r2SCAN ΔSCF on HSE06 geometries predicts that a Si atom (bonded to 3 C at 1.86 to 1.97 Å; 1.8 Å from the defect's centre; 7.1 Å into the 4H-SiC from the interface) at a C vacancy (charge 0; 6.9 Å into the 4H-SiC from the interface) in a stack of SiO$_2$/4H-SiC(11-20) stack (remark: atoms' shifts narrowly missed their lab check; one small model of the interface; the frozen core made Si's shifts 12% too large in test molecules) has a core-level Si 2p binding-energy shift (relative to the same atom without the defect) of -0.41 eV.